First-principles data

Within r2SCAN+rVV10, the (110) surface of Fe5O8 (C2/m) (14.3 Å film) is found to have an E_vac − EF of 5.71 eV.
The (10-10) surface of Ca4RhAg3 (R-3m) (4.4 Å film) was studied in PBEsol, where its E_vac − EF equals 2.61 eV.
Within HSEsol, a monoclinic Ni8Ga2Sb(001) slab (C2/m) (film thickness 16.4 Å) is found to have an E_vac − EF of 4.52 eV.
A slab cut parallel to the (10-10) plane of Ta2NbP3 (~10 Å thick ({11-20} of the parent hexagonal lattice), outermost Ta replaced by Mo) was studied in mBEEF, where its E_vac − EF equals 4.29 eV.